r²SCAN+U gives perovskite CdVO3 a shortest V–O bond length of 1.85 Å and a shortest Cd–O bond length of 2.22 Å.
r2SCAN gives orthorhombic niobium ruthenium phosphide NbRuP [Pnma] an average interband dielectric loss factor ε″ over the 800–2500 nm band of 35.